First-principles data

compound & space group & case & method & remark & result \\
\hline
HgLa3O & Pm-3m, cubic & - & MACE-MPA-0 (machine-learned potential) & - & shear modulus (Hill average) 28.22 GPa; Young's modulus (Hill average) 74.31 GPa; elastic constant C11 109.6 GPa; elastic constant C12 46.53 GPa; elastic constant C44 26.21 GPa; Poisson's ratio (Hill average) 0.317 \\
GaAgSe2O8 & C2/m, monoclinic & - & TPSS & doubtful: it includes the strain energy of another functional's geometry & formation energy -0.73 eV/atom \\
RbPuCO5 & P63/mmc & - & mBEEF & - & net magnetic moment 0.38 μB/atom \\
GaBAs2 & Cm, monoclinic & - & HSE06@PBE & - & calculated smallest direct gap 1.008 eV \\
Pd3Ir2Fe2 & R3m, rhombohedral & - & HSEsol & - & calculated band gap 0.00 eV \\
Zn3HgS4 & P-43m, cubic & P-42m order & r2SCAN & - & energy relative to the P-43m order 0.001 meV/atom \\
CH4N2Se & P21212, orthorhombic & at 2 GPa & HSE06+D3 & - & calculated band gap 3.37 eV \\
Li2BrI & P4/mmm, tetragonal & - & LDA & doubtful & hole mass (harmonic mean over directions) 0.767 m_e \\
Zr3S5Se & R3, rhombohedral & - & evGW0@r²SCAN & - & calculated smallest direct gap 2.336 eV \\
BaMnO2 & P3121 & - & SevenNet-0 (machine-learned potential) & - & shear modulus (Hill average) 22.98 GPa; Young's modulus (Hill average) 61.75 GPa; elastic constant C11 93.19 GPa; elastic constant C12 49.96 GPa; elastic constant C13 51.21 GPa; elastic constant C33 101.8 GPa \\
Cu12AgNiGe2 & Imm2, orthorhombic & -3.6% biaxial strain in the (001) plane & N12 & - & density of states within about 0.4 eV of the Fermi level 0.319 states/eV per atom \\
FrCsMnF5 & Pmmm & on the lattice of FrRbMnF5 & r2SCAN & - & bulk modulus 32 GPa \\